First-principles data

HSE06 gives the tungsten–hydrogen complex (W_Hf–Hᵢ) in baddeleyite-type HfO₂ (remark: some electrons of W_Hf–H_i(-2) may be the host's own) a net spin moment (charge -2) of 1 μB.